Calculated properties

PBEsol (partly with r2SCAN force constants) + T-matrix and Boltzmann transport gives gallium incorporated on the silicon sublattice in β-silicon nitride (P6_3/m) (charge -1, no free-carrier scattering, 1e20 defects/cm³, averaged over directions) (remark: the same calculation in r2SCAN missed its lab check on dopants that give free carriers; the defect's scattering is probably a little low; this method makes the pure crystal's conductivity far too high) an extra thermal resistivity at T = 300 K of 6.7 m K/kW.